First-principles data

With PBEsol on HSE06 geometries, we obtain for an interstitial copper atom next to a magnesium dopant on a hafnium site in m-hafnium oxide (charge +2, spin 1/2, about C1 symmetry, nucleus: Hf with 7 O at 2.03 to 2.26 Å, 2.12 Å from the atom with the most spin) (remark: hardly checked against measurements for such a metal; the isotropic part lacks core polarization) an isotropic component of the ¹⁷⁷Hf hyperfine tensor of -14.5 MHz and a dipolar ¹⁷⁷Hf hyperfine coupling constant T (A∥ = a_iso + 2T) of -0.39 MHz.